Computed values

Crystal, Space group, Theory, Calculated DD-RSH-CAM minimum direct gap minus fundamental gap [eV]
cubic Cs2CaZnCl6, "Fm-3m, no. 225", DD-RSH-CAM with spin-orbit coupling, 0.00
orthorhombic MgZn2O3, "Cmc21, no. 36", DD-RSH-CAM with spin-orbit coupling, 0.00
hexagonal LiSr2Zn2As3, "P63/mmc, no. 194", DD-RSH-CAM with spin-orbit coupling, 0.00
tetragonal Li4Al3Sb2Te2I3, "I-4m2, no. 119", DD-RSH-CAM with spin-orbit coupling, 0.00
orthorhombic BiAlO3, "Pcca, no. 54", DD-RSH-CAM with spin-orbit coupling, 0.00
orthorhombic ordered Na1.5Li0.5O, "Ibam, no. 72", DD-RSH-CAM, 0.00
monoclinic BeGaAlGeN4, "Pc, no. 7", DD-RSH-CAM with spin-orbit coupling, 0.00
monoclinic Pb3ZrTi2O12, "P2/c, no. 13", DD-RSH-CAM with spin-orbit coupling, 0.00
rhombohedral LaMgSiPS6, "R3, no. 146", DD-RSH-CAM with spin-orbit coupling, 0.02
tetragonal RbHgBr3, "P4/mmm, no. 123", DD-RSH-CAM with spin-orbit coupling, 0.85
trigonal aluminum monotelluride (AlTe), "P-3m1, no. 164", DD-RSH-CAM with spin-orbit coupling, 0.75
orthorhombic Ba2CdAs2, "Ibam, no. 72", DD-RSH-CAM with spin-orbit coupling, 0.17
orthorhombic Cd3AsI3, "Cmc21, no. 36", DD-RSH-CAM with spin-orbit coupling, 0.00
trigonal Ba3MgSi2O8, "P-3m1, no. 164", DD-RSH-CAM with spin-orbit coupling, 0.18
B10O9N4, P-6, DD-RSH-CAM, 0.00
rhombohedral Si2AsH4, "R-3, no. 148", DD-RSH-CAM with spin-orbit coupling, 0.01
monoclinic Bi2OF4, "C2/c, no. 15", DD-RSH-CAM with spin-orbit coupling, 0.03
Ba2AgP, R-3m, DD-RSH-CAM with spin-orbit coupling, 0.13
chalcopyrite magnesium silicon arsenide, -, DD-RSH-CAM with spin-orbit coupling, 0.00
monoclinic Al2Si2O7, "C2/m, no. 12", DD-RSH-CAM, 0.00
PdSiSe, Pca21, DD-RSH-CAM with spin-orbit coupling, 0.49
ringwoodite (magnesium orthosilicate), -, DD-RSH-CAM, 0.03
NaBa4Lu3H6O6, R-3, DD-RSH-CAM with spin-orbit coupling, 0.04
trigonal GeNF, "P-3m1, no. 164", DD-RSH-CAM with spin-orbit coupling, 0.19